Computed values

According to PBEsol on HSE06 geometries, N on the O site in monoclinic zirconia (charge +2, spin 1/2, on the O site with 3 Zr at a mean 2.09 Å, about C1 symmetry, nucleus: Zr with 7 O at 2.07 to 2.30 Å, 3.13 Å from the atom with the most spin) has a quadrupolar coupling constant of ⁹¹Zr of -43.6 MHz and a net spin within the atom's Voronoi cell of 0.009 electrons.